Computed values

According to r2SCAN+rVV10, GdYSi₄ (I-4m2, #119) has a density of states N(E) averaged over approximately EF ± 0.2 eV of 0.393 states/eV per atom, a spin polarization ratio near the Fermi energy of 0.02 % and a maximum local spin moment of 6.789 Bohr magnetons.
According to DFT (PBEsol), Zr₅CN₄ (R-3m, #166) has a density of states N(E) averaged over approximately EF ± 0.2 eV of 0.326 states/eV per atom.
According to WC, Pt2PdNiSi4 (Pm) has a density of states N(E) averaged over approximately EF ± 0.2 eV of 0.259 states/eV per atom.
At the DFT (PBE) level, ordered Hf₀.₈Zr₀.₂N (R-3m, #166) (+3% biaxial strain in the (010) plane) shows a density of states N(E) averaged over approximately EF ± 0.2 eV of 0.309 states/eV per atom.